According to r2SCAN+rVV10, SrPbRu2O6 [Pmma] (67% unlike-species pairs, Pmma ordering) has an average DOS within approximately ±0.4 eV of the Fermi level of 0.316 states/eV per atom, a spin polarization near the Fermi level of -78.03 % and a largest local spin magnetic moment μ_spin of 1.132 μB.